Simulation summary

According to PET-OMat-S (machine-learned potential), lithium on the gallium site in GaRh3CaGe (P-6m2) (1 in every 6 substituted) has a substitution energy E_sub of 1.4 eV. According to SevenNet-0 (machine-learned potential), cadmium on the indium site (next to 4 As) in Ga4In3P3As4 (R3m) (1 in every 9 substituted) has a substitution energy E_sub of 0.3 eV. According to optB88-vdW, bromine on the sulfur site in NiAs-type TiS (1 in every 18 substituted) (remark: doubtful: it includes the strain energy of another functional's geometry) has a substitution energy E_sub of 2.1 eV. According to r²SCAN+D3(BJ)-ATM, Ag substituting for Pt (next to 6 Te) in Pt2Te3 (C2/m) (1 in 12) (remark: doubtful: it includes the strain energy of another functional's geometry) has a substitution energy E_sub of 1.8 eV. According to PET-OMat-S+D3(BJ) (machine-learned potential), cadmium on the lithium site in ferroelectric TaLiO3 (R3c) (1 in every 8 substituted) has a substitution energy E_sub of 3.3 eV. According to r²SCAN+rVV10, aluminum on the cadmium site in CdCu2GeSe4 (Pc) (1 in every 4 substituted) (remark: doubtful: it includes the strain energy of another functional's geometry) has a substitution energy E_sub of 0.1 eV. According to vdW-DF3-opt1, selenium on the arsenic site (next to 2 Cu and 2 Ge) in CuGe2As3 (Cm) (1 in every 15 substituted) (remark: doubtful: it includes the strain energy of another functional's geometry) has a substitution energy E_sub of 0.0 eV. At the r²SCAN+SOC level, germanium on the gallium site (8-fold site) in Sn2Ga3Au8 (C2/m) (1 in every 6 substituted) (remark: doubtful: it includes the strain energy of another functional's geometry) shows a substitution energy E_sub of 0.7 eV. At the PET-OMat-S (machine-learned potential) level, Zn substituting for Mg in Sr2MgAg (P4/mmm) (1 in 8) shows a substitution energy E_sub of -0.2 eV. At the rVV10 level, iodine on the bromine site in HPbSeBr (C2/m) (1 in every 6 substituted) shows a substitution energy E_sub of 0.3 eV. According to rev-vdW-DF2, tin on the indium site (site 6 of 6) in In6Te2Se3S (P3m1) (1 in every 18 substituted) has a substitution energy E_sub of 0.8 eV. At the r²SCAN+rVV10 level, hafnium on the titanium site in Au3Ni2Ti3 (P-62m) (1 in every 9 substituted) shows a substitution energy E_sub of -0.3 eV. According to hybrid DFT (HSE06), platinum on the nickel site (next to 2 In, 6 Ni and 3 Sb) in SnIn2Ni6Sb (P-6m2) (1 in every 24 substituted) has a substitution energy E_sub of 0.3 eV. According to DFT (r2SCAN), substitutional palladium in α-Fe (1 in every 32 substituted) has a substitution energy E_sub of -0.3 eV. According to TM, cadmium on the gallium site (site 4 of 4) in ordered In0.125Ga0.5Al0.375Sb (R3m) (1 in every 16 substituted) (remark: doubtful: it includes the strain energy of another functional's geometry) has a substitution energy E_sub of 0.7 eV. At the PET-OMAD-S+D3(BJ) (machine-learned potential) level, As substituting for Bi (site 2 of 2) in Bi2SbSe3 (P-3m1) (1 in 12) shows a substitution energy E_sub of 0.8 eV.